Calculations on a Zn atom (neighbours O at 1.91, 1.96 and 2.02 Å; H at 1.76 Å; nearest metal Ga at 2.93 Å; 1.76 Å from the defect) at an O vacancy holding one H (charge +1; as H on metal; the missing O was bonded to 2 In, 1 Ga and 1 Zn; nearest metals In at 2.0 Å, Zn at 2.1 Å, Ga at 2.2 Å, In at 2.8 Å and Zn at 3.2 Å) in amorphous-phase InGaZnO4 with LAK ΔSCF on r2SCAN geometries (remark: not checked against measurements; a learned potential made the glass; without the cell's charged background, about 0.2 eV higher per unit of positive charge) yield a core-level Zn 2p binding-energy shift (relative to its element's mean in the defect-free film) of 0.32 eV.